{"compound": "CsBrF6", "space_group": "R-3", "method": "r2SCAN", "static dielectric constant": 6.4}
{"compound": "LiMo2O5(AsO4)", "space_group": "Pmmn", "method": "r2SCAN", "static dielectric constant": 8.3}
{"compound": "MgAl2S4", "space_group": "R-3m", "method": "r2SCAN and r2SCAN+rVV10", "static dielectric constant": 7.7}
{"compound": "ordered ZnSe0.875S0.125", "space_group": "F-43m", "method": "r2SCAN", "static dielectric constant": 9.4}
{"compound": "Zn4MnTe5", "space_group": "Cm", "method": "r2SCAN+rVV10 and PBEsol+U", "static dielectric constant": 11.0}
{"compound": "BaBe2(BO3)2", "space_group": "Fddd", "method": "r2SCAN", "static dielectric constant": 8.9}
{"compound": "colquiriite-type LiCaCrF6", "method": "r2SCAN+U and HSE06", "static dielectric constant": 6.1}
{"compound": "CaRuO4", "space_group": "Pbcn", "method": "r2SCAN and HSE06", "static dielectric constant": 30.9}
{"compound": "Ag3SnP7", "space_group": "P2_1/m", "method": "r2SCAN", "static dielectric constant": 15.4}
{"compound": "TbNi(SO4)(OH)3", "space_group": "Pnma", "method": "r2SCAN+U and HSE06", "static dielectric constant": 8.0}
{"compound": "CuCoTeO6", "space_group": "Pc", "method": "r2SCAN+U and HSE06", "static dielectric constant": 12.7}
{"compound": "TbWB4", "space_group": "Pbam", "method": "r2SCAN", "static dielectric constant": 35.8}